We ran HSE06+D3 on a sheet of CoC4N2H8O4 [C2/m] (2 layers) and found that its out-of-plane distance between the outermost atoms is 6.582 angstrom and its average spacing between adjacent layers is 4.147 angstrom.
When a neutral Mn vacancy in a sheet of TaMnTe2 (32-atom cell) is calculated with PBEsol, the out-of-plane distance between the outermost atoms is 4.701 angstrom and the maximum host-atom displacement is 0.368 angstrom.
When a neutral selenium vacancy (site 8 of 8) in a sheet of Hf4ZrSe8Te2 (30-atom cell) is calculated with PBEsol, the out-of-plane distance between the outermost atoms is 3.688 angstrom, the mean radial shift ⟨Δr⟩ of the defect's first neighbours (negative if inward) is 0.367 angstrom and the maximum host-atom displacement is 0.428 angstrom.
When a neutral selenium vacancy in a sheet of BSe (36-atom cell) is calculated with r2SCAN, the out-of-plane distance between the outermost atoms is 3.574 angstrom, the mean radial shift ⟨Δr⟩ of the defect's first neighbours (negative if inward) is 0.103 angstrom and the maximum host-atom displacement is 0.103 angstrom.
We ran r2SCAN on a cadmium substitutional on indium in a sheet of In2Si2P3Br3 (25% Cd) and found that its out-of-plane distance between the outermost atoms is 4.386 angstrom, its mean dopant–neighbour distance over the 3 closest atoms is 2.489 angstrom and its relative change in area per atom is -0.514 %.
When a neutral arsenic vacancy in a sheet of AsSeCl (36-atom cell) is calculated with PBEsol, the out-of-plane distance between the outermost atoms is 3.249 angstrom, the mean radial shift ⟨Δr⟩ of the defect's first neighbours (negative if inward) is 0.042 angstrom and the maximum host-atom displacement is 0.351 angstrom.
We ran r2SCAN on a neutral Te-on-Si antisite (4-fold site) in a sheet of Si2Te3 (30-atom cell) and found that its out-of-plane distance between the outermost atoms is 3.761 angstrom, its mean radial shift ⟨Δr⟩ of the defect's first neighbours (negative if inward) is 0.244 angstrom and its maximum host-atom displacement is 0.494 angstrom.
When V substituting for Ta in a sheet of Hf2TaS3Se3 (25% V) is calculated with PBEsol, the out-of-plane distance between the outermost atoms is 3.089 angstrom, the mean dopant–neighbour distance over the 6 closest atoms is 2.514 angstrom and the relative change in area per atom is 0.561 %.
We ran r2SCAN on neutral selenium on the silicon site in a sheet of SiSbSe3 (30-atom cell) and found that its out-of-plane distance between the outermost atoms is 3.822 angstrom, its mean radial shift ⟨Δr⟩ of the defect's first neighbours (negative if inward) is 0.184 angstrom and its maximum host-atom displacement is 0.390 angstrom.
We ran PBEsol on a film with its surfaces parallel to the (010) planes of AgOF (about 10 Å thick (on the ordered crystal's own axes)) (remark: doubtful: the cell's symmetry or starting geometry may have kept it from a lower structure) and found that its out-of-plane distance between the outermost atoms is 7.447 angstrom.
When a neutral hafnium vacancy in a sheet of HfTi2Te6 (36-atom cell) is calculated with r2SCAN, the out-of-plane distance between the outermost atoms is 3.467 angstrom, the mean radial shift ⟨Δr⟩ of the defect's first neighbours (negative if inward) is -0.159 angstrom and the maximum host-atom displacement is 0.236 angstrom.
When a neutral hafnium vacancy (site 2 of 4) in a sheet of Hf4ZrSTe9 (30-atom cell) is calculated with PBEsol, the out-of-plane distance between the outermost atoms is 3.828 angstrom.
When a neutral selenium vacancy (6-fold site) in a sheet of Mg2Al2S2Se3 (36-atom cell) is calculated with r2SCAN, the out-of-plane distance between the outermost atoms is 12.23 angstrom, the mean radial shift ⟨Δr⟩ of the defect's first neighbours (negative if inward) is -0.054 angstrom and the maximum host-atom displacement is 0.058 angstrom.
When a neutral Nb-on-Zr antisite in a sheet of HfZrNbS6 (36-atom cell) is calculated with r2SCAN, the out-of-plane distance between the outermost atoms is 3.032 angstrom, the mean radial shift ⟨Δr⟩ of the defect's first neighbours (negative if inward) is -0.025 angstrom and the maximum host-atom displacement is 0.219 angstrom.
We ran r2SCAN on a neutral In-on-Te antisite (site 4 of 6) in a sheet of BiIn2SbTe6 (20-atom cell) and found that its out-of-plane distance between the outermost atoms is 7.426 angstrom, its mean radial shift ⟨Δr⟩ of the defect's first neighbours (negative if inward) is 0.019 angstrom and its maximum host-atom displacement is 0.538 angstrom.
When neutral selenium on the lead site in a sheet of PbSnSe2 (36-atom cell) is calculated with r2SCAN+rVV10, the out-of-plane distance between the outermost atoms is 6.782 angstrom, the mean radial shift ⟨Δr⟩ of the defect's first neighbours (negative if inward) is 0.416 angstrom and the maximum host-atom displacement is 0.430 angstrom.
We ran HSE06 on a neutral chlorine vacancy (2-fold site) in a sheet of AgAuCl4 (36-atom cell) and found that its out-of-plane distance between the outermost atoms is 3.204 angstrom and its maximum host-atom displacement is 0.414 angstrom.
When a neutral Sn vacancy (next to 5 S and 1 Se) in a sheet of Sn2PtS5Se (27-atom cell) is calculated with HSE06, the out-of-plane distance between the outermost atoms is 3.102 angstrom, the mean radial shift ⟨Δr⟩ of the defect's first neighbours (negative if inward) is -0.304 angstrom and the maximum host-atom displacement is 2.108 angstrom.
We ran r2SCAN on a neutral zinc vacancy in a sheet of PbZnTe2 (36-atom cell) and found that its out-of-plane distance between the outermost atoms is 5.291 angstrom, its mean radial shift ⟨Δr⟩ of the defect's first neighbours (negative if inward) is -0.320 angstrom and its maximum host-atom displacement is 0.563 angstrom.
When a 2D sheet of B2S2O9 [C2] (3 layers) is calculated with HSE06+D3 (remark: doubtful: the cell may not be fully relaxed), the out-of-plane distance between the outermost atoms is 24.40 angstrom and the average spacing between adjacent layers is 8.629 angstrom.
When a neutral selenium vacancy (next to 1 Mn and 2 Sn) in a sheet of MnSnSe4 (36-atom cell) is calculated with PBEsol, the out-of-plane distance between the outermost atoms is 3.229 angstrom, the mean radial shift ⟨Δr⟩ of the defect's first neighbours (negative if inward) is 0.206 angstrom and the maximum host-atom displacement is 0.293 angstrom.
When a lead substitutional on tin (next to 4 S and 2 Se) in a sheet of HfSn2S3Se3 (10% Pb) is calculated with HSE06, the out-of-plane distance between the outermost atoms is 3.155 angstrom, the mean dopant–neighbour distance over the 6 closest atoms is 2.715 angstrom and the relative change in area per atom is 0.458 %.
We ran HSE06 on a selenium substitutional on tellurium in a sheet of GeTe (11.1% Se) and found that its out-of-plane distance between the outermost atoms is 1.591 angstrom, its mean dopant–neighbour distance over the 3 closest atoms is 2.556 angstrom and its relative change in area per atom is -1.522 %.
We ran HSE06 on a neutral S vacancy (4-fold site) in a sheet of Sn2S3 (30-atom cell) and found that its out-of-plane distance between the outermost atoms is 3.811 angstrom, its mean radial shift ⟨Δr⟩ of the defect's first neighbours (negative if inward) is -0.137 angstrom and its maximum host-atom displacement is 0.345 angstrom.